Computed values

non-crystalline InGaZnO₄ formed by cooling at 270 kelvin per picosecond, O atom (of a hydroxyl; neighbours Ga at 1.92 Å (which has 4 O), Zn at 2.17 Å (4 O), In at 2.19 Å (6 O); H at 0.989 Å; 0.99 Å from the defect) at interstitial H (charge +1; as a hydroxyl; nearest metals Ga at 2.4 Å, Zn at 2.6 Å, Ga at 2.6 Å, In at 2.7 Å and In at 2.7 Å) by LAK ΔSCF on r²SCAN geometries (remark: a learned potential made the glass; without the cell's charged background, about 0.2 eV higher per unit of positive charge) => O 1s XPS binding energy shift vs. the mean over O atoms in the defect-free film 1.90 eV